Calculated properties

Formula; Symmetry; System; Theory; Result
tetragonal YC2; I4/mmm; -; LDA; density of states within about 0.4 eV of the Fermi level 0.263 states/eV per atom
monoclinic HfTa7C8; P2/m, no. 10; neutral Hf-on-Ta antisite defect (Hf_Ta) (site 1 of 5), 32-atom supercell; r2SCAN+SOC; density of states within about 0.4 eV of the Fermi level 0.284 states/eV per atom
orthorhombic Ir2Si; Pnma, no. 62; Pt at the Ir position (Pt_Ir) (site 1 of 2), 1/16 substitution; HSE06; density of states within about 0.4 eV of the Fermi level 0.354 states/eV per atom
hexagonal Ni6ZnSn; P-6m2, no. 187; neutral Zn-on-Ni antisite defect (Zn_Ni) (site 1 of 2), 24-atom supercell; r2SCAN+rVV10; "density of states within about 0.4 eV of the Fermi level 0.858 states/eV per atom; largest spin moment on one atom 0.227 μB"